Q: What does r²SCAN+rVV10 give for a surface O atom (bonded to 3 Al, and to Hf of the adsorbate; 0.2 Å below the adsorbate-free surface's top heavy atom; one of 2 alike) beside the adsorbed product of the step HfCl3* → HfCl2* + Cl* (earlier: HfCl4 dissociates at its bond to Cl) on bare alpha-Al₂O₃ (0001) (areal coverage of 0.73 per square nanometer) (remark: the product may have lower forms)?
A: The min. O-Al bond distance is 1.85 Å, the d_max(O–Al) is 1.96 Å and the O–Hf bond length to the adsorbate is 2.07 Å.